DFT results

compound, system, method, remark, total mass-weighted distortion ΔQ (+2/+1) [amu^½ Å], maximum atomic displacement between charge states +2 and +1 [Å]
monoclinic gallium oxide, "(Hf_Ga–V_O) defect complex, on the 6-fold O-coordinated Ga site (mean Ga–O 2.00 Å) and the 4-fold Ga-coordinated O site (mean O–Ga 2.01 Å), magnetic moment 1 μB in the +2 charge state and 0 μB in the +1 state, metastable configuration for charges +2 and +1", DD-r2SCAN, one charge is never the lowest (negative U); the pair isn't bound at some charges, 3.78, 0.32